{"compound": "Mo(EtBz)2/O3 thermal ALD process for Mo on Mo(110)", "system": "doses: 10 Pa for 2 s then 100 Pa for 10 s, with 5 s purges, PhEt: ethylbenzene", "method": "a mean-field microkinetic model on rev-vdW-DF2 (worse than guessing on published processes)", "remark": "this model missed its lab check; the model has no sink for the precursor's carbon, so any that stays limits growth; saturation is unsure, as dense layers rebuild the surface; self-limited growth", "net per-cycle Mo growth at 400 °C [atoms/nm²]": 1.1}
{"compound": "gaseous (hexafluoroacetylacetonato)(vinyltrimethylsilane)copper (Cu(hfac)(vtms))", "system": "C atom (bonded to H, C, Si and Cu), one molecule in free space", "method": "r2SCAN on r2SCAN+rVV10 geometries", "ground-state Bader charge of C [e]": -0.81, "final-state Bader charge of C, including the core-hole charge [e]": -1.41}
{"compound": "a-SiO2 (4.1 OH/nm²)", "system": "reaction O-[C8H11O2Si]* + Ru(EtCp)2 → O-Ru(EtCp)* + [C8H11O2Si]EtCp (Ru(EtCp)2 = bis(ethylcyclopentadienyl)ruthenium) at a full inhibitor layer of trimethoxy(phenyl)silane (bound by SiPh(OMe)3 + H* → SiC8H11O2* + CH4O; 2.1 per nm²), simulation cell cross-section 1.45 nm²", "method": "rev-vdW-DF2//r2SCAN+rVV10", "remark": "not checked against measurements; one patch of a glass that a learned potential made; the slab has a lower form", "ΔEr for forming the adsorbed products from the non-interacting reactants [eV]": 2.12}
{"compound": "reduced-density amorphous InGaZnO4 (ρ = 4.75 g cm⁻³)", "system": "O atom (bonded to 1 In, 1 Ga and 2 Zn; 3.59 Å from the defect) at an O vacancy (charge +2; the missing O was bonded to 2 In and 2 Zn; nearest metals Zn at 1.9 Å, Zn at 2.3 Å, In at 2.3 Å, In at 3.0 Å and Zn at 3.3 Å)", "method": "DFT-r2SCAN", "remark": "not checked against measurements; a learned potential made the glass; the structure isn't a minimum in HSE06; includes a lasting rearrangement of the glass; without the cell's charged background, about 0.2 eV higher per unit of positive charge; with the core hole its sign may differ", "O 1s binding energy shift in the initial-state approximation, relative to the O mean in the pristine film [eV]": 0.07, "initial-state O 1s core-level shift (CLS) from the same atom's binding energy in the pristine structure [eV]": -0.38}
{"compound": "amorphous HfO2 with 6.7 OH/nm² after adsorption of 6.7 HCl/nm²", "system": "1.20 nm^2 surface supercell", "method": "r2SCAN+rVV10", "remark": "a rebuilt layer, which a real surface needn't reach; from a provisional projection; one patch of a glass that a learned potential made", "Cl-Hf ICOHP (avg.), added Cl attached to 1 Hf [eV]": -4.39, "⟨ICOBI⟩(Cl–Hf), added Cl, CN_Hf = 1": 0.69}
{"compound": "a-Al2O3 (7.2 OH/nm²)", "system": "reaction MoOF4 → MoOF3* + F* (with one of the surface's OH pulled off it and onto the Mo), simulation cell cross-section 1.11 nm²", "method": "HSE06-D3(BJ)//r2SCAN+rVV10", "remark": "not checked against measurements; one patch of a glass that a learned potential made; the slab has a lower form", "ΔEr for forming the adsorbed products from the non-interacting reactants [eV]": -2.13}
{"compound": "MeCHO adsorbed on hydroxylated monoclinic ZrO2(-111), with 4.5 bridging OH per nm²", "system": "undissociated, 0.75 molecules/nm²", "method": "RPBE-D3//r2SCAN+rVV10", "remark": "not checked against measurements; a bond of the surface opens", "energy of adsorption, negative when adsorption is favorable [eV]": -0.95}
{"compound": "CHF3 on a Si(100)-(2×1) slab whose dimer atoms each carry one F", "system": "undissociated, 0.85 molecules/nm²", "method": "rev-vdW-DF2//r2SCAN+rVV10", "remark": "not checked against measurements", "energy of adsorption, negative when adsorption is favorable [eV]": -0.24}
{"compound": "dissociation of adsorbed AlH3(N(CH3)3) into adsorbed AlH3 and adsorbed N(CH3)3 on Al/Ni-terminated NiAl(110)", "method": "harmonic transition-state theory on optB88-vdW//rev-vdW-DF2", "remark": "the same calculation in rev-vdW-DF2 missed its lab check on barriers; only an estimate, as no saddle converged", "log10 kf(200 °C) in s⁻¹": 6.3, "log10 kf(300 °C) in s⁻¹": 7.8, "log10 kf(400 °C) in s⁻¹": 8.8, "log10 of the reverse reaction rate per site in s⁻¹ at unit coverages and 300 °C": 9.3, "log10 of the reaction probability per gas-surface collision at 300 °C": 0.0}
{"compound": "gas-phase reaction Ni(C2Me2)(CO)3 → Ni(C2Me2)(CO)2 + CO", "system": "C2Me2: 2-butyne", "method": "PBE0-D3(BJ)", "remark": "this method missed its lab check", "bond dissociation enthalpy at 298 K [kJ mol⁻¹]": 41.5, "ΔS(298 K, 1 bar) for the reaction [J/(mol K)]": 132}
{"compound": "Ru", "space_group": "P6_3/mmc", "system": "hop of a host Ru atom into an adjacent Ru vacancy, migration path of 2.7 Å, initial-to-final site vector (1, 1, 0) in crystal coordinates", "method": "RPBE + a wind-force scattering model", "remark": "the same calculation in r2SCAN missed its lab check; its sign is often wrong in transition metals", "electron-wind coefficient K = Z*_wind ρ for current along the jump (negative for a push along the electron flow) [μΩ cm]": 132}
{"compound": "a Ge vacancy near the interface of pseudomorphic Si0.75Ge0.25 on Si(001)", "system": "3.4 Å into the Si0.75Ge0.25 from interface 1, at a site bonded to 2 Ge + 2 Si", "method": "DFT-HSE06", "remark": "one site in one model; one charge is only metastable; includes a wider rearrangement of the stack; this method missed its lab check", "(+2/0) charge transition level above the VBM of Si0.75Ge0.25 [eV]": -0.21, "E_CBM(Si0.75Ge0.25) − ε(+2/0) [eV]": 1.13, "(+2/0) charge transition level above the Si VBM [eV]": 0.05, "trap depth below the Si conduction band, +2/0 transition [eV]": 1.08, "(+1/0) charge transition level above the VBM of Si0.75Ge0.25 [eV]": -0.29, "E_CBM(Si0.75Ge0.25) − ε(+1/0) [eV]": 1.20}
{"compound": "an O vacancy with added N near the interface of amorphous SiO2 on amorphous InGaZnO4 (model 2)", "system": "0.5 Å into the amorphous SiO2 from interface 2", "method": "HISS", "remark": "one site in one model; the same calculation in HSE06 missed its lab check", "+2/0 CTL referenced to the VBM of amorphous InGaZnO4 [eV]": 2.31}
{"compound": "bare TiN(100)", "system": "reaction RuCp2 → C10H9Ru* + H* (by C-H scission, with the H going to the surface's N; RuCp2 = bis(cyclopentadienyl)ruthenium) at a full inhibitor layer of butanethiol (bound by BuSH → C4H9S* + ½ H2; 5.6 per nm²), less one molecule per cell,, 1.78 nm² cell", "method": "r2SCAN+rVV10", "remark": "an unconfirmed saddle; other bonds change too; the reference layer relaxed to a lower form", "transition-state H–N distance (reacting atoms) [Å]": 1.27, "transition-state C–H distance (reacting atoms) [Å]": 1.63, "transition-state C–Ti distance (reacting atoms) [Å]": 2.30}
{"compound": "amorphous In-Ga-O with In:Ga = 1:1", "system": "O atom (bonded to 2 In and 2 Ga; 3.06 Å from the defect) at an O vacancy holding one H (charge -1; as H on metal; the missing O was bonded to 1 In and 2 Ga; nearest metals In at 1.5 Å, Ga at 1.7 Å, Ga at 2.7 Å, Ga at 3.5 Å and In at 3.7 Å)", "method": "DFT-r2SCAN", "remark": "not checked against measurements; a learned potential made the glass; metals trap two of the electrons, and in HSE06 such forms are almost never as stable as charge +1; without the cell's charged background, about 0.2 eV higher per unit of positive charge; with the core hole its sign may differ", "O 1s binding energy shift in the initial-state approximation, relative to the O mean in the pristine film [eV]": 0.28, "initial-state O 1s core-level shift (CLS) from the same atom's binding energy in the pristine structure [eV]": -0.20}
{"compound": "Al(CH3)Cl2* fragmentation step giving AlCl2* + CH3* on an Co(0001) slab", "method": "harmonic transition-state theory on optB88-vdW//rev-vdW-DF2", "remark": "the same calculation in rev-vdW-DF2 missed its lab check on barriers; no saddle, as the path falls straight to the products; a reactant or product has no intact minimum", "log10 of the reverse reaction rate per site in s⁻¹ at unit coverages and 300 °C": 9.2}